{"formula": "amorphous Al2O3 on β-Ga2O3(-201)", "case": "O atom (bonded to 2 Al at 1.83 to 1.85 Å and 1 Ga at 2.02 Å; 4.4 Å from the defect's centre; 1.0 Å into the amorphous Al2O3 from the interface) at an O vacancy (charge +2; 0.8 Å into the β-Ga2O3 from the interface) in a stack", "xc": "HSE06 ΔSCF", "remark": "atoms' shifts narrowly missed their lab check; one small model of the interface; the glass has partly ordered; includes a wider rearrangement of the stack", "O 1s core-level shift relative to the same atom in the defect-free structure [eV]": 1.15}
{"formula": "4H-SiC", "case": "Al-for-Si substitution neighboring an O-for-C substitution (Al_{Si}–O_{C}), 4H polytype, charge +1, on the Si site with 4 C at 1.88 to 1.89 Å and the C site with 4 Si at 1.88 to 1.90 Å, atom: O with 3 Si at 1.95 to 1.97 Å and 1 Al at 2.07 Å, part of the defect", "xc": "r2SCAN ΔSCF", "remark": "such values missed their lab check", "O 1s binding energy minus that of oxygen substituting for carbon in charge state +2 [eV]": -0.38, "initial-state contribution to the O 1s core-level shift relative to substitutional O on the C site in charge state +2 [eV]": -0.60, "final-state contribution to the O 1s core-level shift relative to O on the C site in charge state +2 [eV]": 0.22}